At the r²SCAN+rVV10 level, CuI$_{2}$SbSr$_{2}$ in #160 shows a crystallographic density D$_{x}$ of 4.89 g/cm³, a signed distance to the hull of all other phases (positive above) of 50 meV per atom and a cohesive energy (E$_{coh}$) of 3.62 eV/atom. According to r2SCAN, BBe$_{22}$Hf$_{6}$ in #225 has a crystallographic density D$_{x}$ of 6.57 g/cm³, a signed distance to the hull of all other phases (positive above) of 81 meV per atom, a cohesive energy (E$_{coh}$) of 4.62 eV/atom and a density of states at the Fermi level of 0.24 per eV per atom. At the r²SCAN+U level, ZnNiF6 in R-3 shows a crystallographic density D$_{x}$ of 4.47 g/cm³ and a signed distance to the hull of all other phases (positive above) of -61 meV per atom. At the r²SCAN+rVV10 level, Al$_{2}$InRbTe$_{5}$ in #8 shows a crystallographic density D$_{x}$ of 4.59 g/cm³ and a cohesive energy (E$_{coh}$) of 3.26 eV/atom. At the r2SCAN level, sodium hydrogen fluoride in #58 shows a crystallographic density D$_{x}$ of 2.36 g/cm³, a signed distance to the hull of all other phases (positive above) of -32 meV per atom and a cohesive energy (E$_{coh}$) of 3.68 eV/atom. Measurements on NaHF2 (R-3m) find a density of 2.14 g/cm³. At the r2SCAN level, RbKCl2F2 in I4mm shows a crystallographic density D$_{x}$ of 2.77 g/cm³, a signed distance to the hull of all other phases (positive above) of 5 meV per atom and a cohesive energy (E$_{coh}$) of 3.00 eV/atom. According to r2SCAN, H$_{2}$LaPd$_{2}$ in #191 has a crystallographic density D$_{x}$ of 8.41 g/cm³, a signed distance to the hull of all other phases (positive above) of 63 meV per atom, a cohesive energy (E$_{coh}$) of 3.97 eV/atom and a density of states at the Fermi level of 0.28 per eV per atom. According to PBEsol, Pb2BiOF5 in Imm2 has a crystallographic density D$_{x}$ of 8.19 g/cm³. At the r²SCAN+rVV10 level, Br$_{2}$Cs$_{2}$I$_{2}$Mg in #139 shows a crystallographic density D$_{x}$ of 4.26 g/cm³, a signed distance to the hull of all other phases (positive above) of 7 meV per atom and a cohesive energy (E$_{coh}$) of 3.09 eV/atom. According to r²SCAN+rVV10, Ag$_{4}$LiO$_{4}$Sb in #13 has a crystallographic density D$_{x}$ of 8.11 g/cm³, a signed distance to the hull of all other phases (positive above) of 22 meV per atom, a cohesive energy (E$_{coh}$) of 3.84 eV/atom and a density of states at the Fermi level of 0.08 per eV per atom. At the optB86b-vdW level, prussic acid in #44 shows a crystallographic density D$_{x}$ of 1.15 g/cm³ and a signed distance to the hull of all other phases (positive above) of 488 meV per atom. According to r²SCAN+rVV10, indium(II) telluride in #12 has a crystallographic density D$_{x}$ of 5.49 g/cm³ and a cohesive energy (E$_{coh}$) of 2.96 eV/atom. In the lab, InTe (tetragonal, I4/mcm) shows a density of 6.29 g/cm³. At the r2SCAN level, ClI$_{3}$OSr$_{3}$ in #2 shows a crystallographic density D$_{x}$ of 4.26 g/cm³, a signed distance to the hull of all other phases (positive above) of 30 meV per atom and a cohesive energy (E$_{coh}$) of 4.05 eV/atom. According to r²SCAN+rVV10, AuBiNa$_{2}$ in #63 has a crystallographic density D$_{x}$ of 7.19 g/cm³, a signed distance to the hull of all other phases (positive above) of -20 meV per atom and a cohesive energy (E$_{coh}$) of 2.57 eV/atom. According to r2SCAN, Mg$_{3}$PdPt$_{2}$ in #123 has a crystallographic density D$_{x}$ of 10.16 g/cm³, a signed distance to the hull of all other phases (positive above) of 3 meV per atom, a cohesive energy (E$_{coh}$) of 4.28 eV/atom and a density of states at the Fermi level of 0.20 per eV per atom. According to optB88-vdW, LuScSe$_{3}$ in #148 has a crystallographic density D$_{x}$ of 5.89 g/cm³. At the r2SCAN level, thallium gallium selenide in #140 shows a crystallographic density D$_{x}$ of 6.72 g/cm³, a signed distance to the hull of all other phases (positive above) of 13 meV per atom and a cohesive energy (E$_{coh}$) of 3.18 eV/atom. As measured, it has a density of 6.72 g/cm³ (TlSe type, high-pressure form II, directly measured density). According to r2SCAN, F$_{2}$O$_{8}$P$_{3}$Sc in #1 has a crystallographic density D$_{x}$ of 2.57 g/cm³, a signed distance to the hull of all other phases (positive above) of -8 meV per atom and a cohesive energy (E$_{coh}$) of 5.53 eV/atom. At the r2SCAN level, BaS$_{2}$Y in #166 shows a crystallographic density D$_{x}$ of 4.65 g/cm³, a signed distance to the hull of all other phases (positive above) of 15 meV per atom, a cohesive energy (E$_{coh}$) of 5.35 eV/atom and a density of states at the Fermi level of 0.37 per eV per atom. According to r2SCAN, Sm₂OSF₂ in P6₃/m, no. 176 has a crystallographic density D$_{x}$ of 6.55 g/cm³ and a signed distance to the hull of all other phases (positive above) of 1 meV per atom. At the r²SCAN+rVV10 level, SnHfTe₄ in Pmn2₁, no. 31 shows a crystallographic density D$_{x}$ of 6.61 g/cm³, a signed distance to the hull of all other phases (positive above) of 46 meV per atom and a cohesive energy (E$_{coh}$) of 3.91 eV/atom. At the r2SCAN level, AgO$_{2}$Y in #166 shows a crystallographic density D$_{x}$ of 5.76 g/cm³, a signed distance to the hull of all other phases (positive above) of -6 meV per atom and a cohesive energy (E$_{coh}$) of 5.65 eV/atom. At the rev-vdW-DF2 level, SrNF in P-3m1 shows a crystallographic density D$_{x}$ of 3.91 g/cm³. According to r2SCAN, B$_{2}$O$_{12}$Pb$_{3}$Ti$_{3}$ in #157 has a crystallographic density D$_{x}$ of 6.40 g/cm³, a signed distance to the hull of all other phases (positive above) of 51 meV per atom and a cohesive energy (E$_{coh}$) of 5.97 eV/atom. At the r2SCAN level, Cu$_{2}$P in #225 shows a crystallographic density D$_{x}$ of 6.50 g/cm³, a signed distance to the hull of all other phases (positive above) of -24 meV per atom, a cohesive energy (E$_{coh}$) of 3.85 eV/atom and a density of states at the Fermi level of 0.38 per eV per atom. When Cu2P (phase not stated) is measured, the density is 6.4 g/cm³. At the r2SCAN level, orthorhombic sodium perchlorate in #63 shows a crystallographic density D$_{x}$ of 2.57 g/cm³, a signed distance to the hull of all other phases (positive above) of 66 meV per atom and a cohesive energy (E$_{coh}$) of 2.94 eV/atom. When NaClO4 (Cmcm) is measured, the density is 2.52 g/cm³ (orthorhombic) and the cohesive energy is 2.818 eV per atom. According to r²SCAN+rVV10, potassium palladium(II) chloride in #123 has a crystallographic density D$_{x}$ of 2.76 g/cm³, a signed distance to the hull of all other phases (positive above) of -47 meV per atom and a cohesive energy (E$_{coh}$) of 3.31 eV/atom. Measurements on it find a density of 2.67 g/cm³ (flotation). At the r²SCAN+rVV10 level, CsPb3Sn2 in P-3m1 shows a crystallographic density D$_{x}$ of 7.79 g/cm³, a signed distance to the hull of all other phases (positive above) of 72 meV per atom, a cohesive energy (E$_{coh}$) of 2.96 eV/atom and a density of states at the Fermi level of 0.45 per eV per atom. According to r2SCAN, N$_{2}$RhTi$_{4}$ in #139 has a crystallographic density D$_{x}$ of 6.29 g/cm³, a signed distance to the hull of all other phases (positive above) of 47 meV per atom, a cohesive energy (E$_{coh}$) of 6.21 eV/atom and a density of states at the Fermi level of 0.66 per eV per atom. At the PBE level, Al$_{4}$CuLi$_{2}$Sc in #123 shows a crystallographic density D$_{x}$ of 3.01 g/cm³, a signed distance to the hull of all other phases (positive above) of 72 meV per atom, a cohesive energy (E$_{coh}$) of 3.33 eV/atom and a density of states at the Fermi level of 0.43 per eV per atom. At the r²SCAN+rVV10 level, Li2AlB4 in R-3m shows a crystallographic density D$_{x}$ of 1.94 g/cm³, a signed distance to the hull of all other phases (positive above) of 49 meV per atom, a cohesive energy (E$_{coh}$) of 4.78 eV/atom and a density of states at the Fermi level of 0.17 per eV per atom. At the PBE level, Cu$_{2}$RbSi in #187 shows a crystallographic density D$_{x}$ of 4.12 g/cm³, a signed distance to the hull of all other phases (positive above) of 44 meV per atom, a cohesive energy (E$_{coh}$) of 3.11 eV/atom and a density of states at the Fermi level of 0.51 per eV per atom.